Task: estimate the TASK on r2SCAN geometries result for C-doped GaAlAs<sub>2</sub> (P-4m2, 3.12% of Al sites substituted, 3.4×10²⁰ cm⁻³) (ordered alloy supercell, periodic charge-neutral doping, pristine r2SCAN lattice constants, SOC not included) (remark: not checked against measurements).
Answer: C character at the bottom of the conduction band 1.5 % and minority-spin CBM minus majority-spin CBM 0.023 eV